Simulation summary

Within PBE+U, orthorhombic MnCoKF6 (space group No. 74) is found to have an energy of formation of -2.7 eV/atom.

cubic SnZrSr2O6 (space group No. 225) was studied in PBE, where its volume equals 14 Å³/atom.

Al4P2AsSb (space group R3m) was studied in GFN1-xTB (tight binding), where its lowest optical phonon at the zone centre (negative if imaginary) equals 15.09 cm⁻¹.

tetragonal Bi2Pd2Ba (space group No. 123) was studied in PET-OMat-S (machine-learned potential), where its lowest optical phonon at the zone centre (negative if imaginary) equals 11.87 cm⁻¹.

Within LDA, a free-standing 2D crystal of ordered MoS1.5Se0.5 (-1% biaxial strain in its plane) (remark: doubtful) is found to have an electron affinity of 4.0 eV.

rhombohedral WNi2CoO6 (space group No. 146) was studied in AM05+U, where its net moment equals 0.3 μB/atom.

Within PET-OMAD-S (machine-learned potential), Sc2InN3 (space group C2/m) (+3% shear strain between [001] and [010]) is found to have an energy relative to the unstrained cell of 4.519 meV/atom and a shear stress of 4.126 GPa.

Within r2SCAN+D3(BJ)-ATM, monoclinic ordered In1.5Al0.5O3 (space group No. 8) (remark: doubtful: it includes the strain energy of another functional's geometry) is found to have an energy of formation of -2.1 eV/atom.